Calculated properties

r²SCAN gives NiAs-type AlAs (P6_3/mmc, no. 194) a formation energy from the elements of -0.31 eV/atom. When AlAs (F-43m) is measured, the formation enthalpy is -120 kJ/mol.
r²SCAN gives alpha-YSF (P4/nmm, no. 129) a formation energy from the elements of -3.35 eV/atom.
r²SCAN predicts that VSeS (P3m1, no. 156) has a formation energy from the elements of -0.93 eV/atom.
GGA-PBE gives Cs3GdHg3O6 (R-3m) a formation energy from the elements of -1.33 eV/atom.
r²SCAN gives Fe2Co2Si (R-3m, no. 166) a formation energy from the elements of -0.29 eV/atom.
r²SCAN+rVV10 gives Sn2TaO2F5 (C2/c, no. 15) (no spin) a formation energy from the elements of -2.70 eV/atom.
r²SCAN+U+rVV10 gives Mn12F23 (Imm2) a formation energy from the elements of -2.85 eV/atom.
HSEsol gives PbSn2S2I2 (C2/m) a formation energy from the elements of -0.50 eV/atom.
r²SCAN+rVV10 predicts that ordered LiSn0.5Si0.5S2 (I-42m, no. 121) has a formation energy from the elements of -1.01 eV/atom.
GGA-PBE predicts that TaW2ReOs4B2 (P4/mbm, no. 127) has a formation energy from the elements of -0.12 eV/atom.
r²SCAN predicts that CdGaAlTe4 (Pc) has a formation energy from the elements of -0.52 eV/atom.
HSE gives BaMg2Si2O7 (C2/c, no. 15) a formation energy from the elements of -3.01 eV/atom.
r²SCAN predicts that SrZn2N2 (I41/amd) has a formation energy from the elements of -0.42 eV/atom.
r²SCAN predicts that CaLa2ZrO6 (Ibca, no. 73) has a formation energy from the elements of -3.58 eV/atom.
r²SCAN+rVV10 predicts that PuSBr (Pmmn, no. 59) has a formation energy from the elements of -2.01 eV/atom.
r²SCAN predicts that B2 TiRh (Pm-3m, no. 221) has a formation energy from the elements of -0.77 eV/atom. Experimentally, TiRh (phase not stated) has a formation enthalpy of -0.741 eV/atom (calorimetry at 1400 K, high-temperature mixing calorimetry).
GGA-PBE gives Cs2Te3 (Fmmm, no. 69) a formation energy from the elements of -0.70 eV/atom.
GGA-PBE gives Fe7SnN2 (P4/mmm, no. 123) a formation energy from the elements of -0.03 eV/atom.
GGA-PBE predicts that LuRhSn (P-62m, no. 189) has a formation energy from the elements of -0.85 eV/atom.
r²SCANh predicts that double perovskite Sr2YSbO6 has a formation energy from the elements of -2.95 eV/atom.
HSEsol gives AcAs (Fm-3m, no. 225) a formation energy from the elements of -1.71 eV/atom.
r²SCAN+rVV10 gives Sc2SeS2 (Fddd, no. 70) a formation energy from the elements of -2.13 eV/atom.
r²SCAN+U gives BiFeO3 (R3m, no. 160) a formation energy from the elements of -1.51 eV/atom.
GGA-PBE predicts that BaNbO2N (Pmc2_1, no. 26) has a formation energy from the elements of -2.27 eV/atom.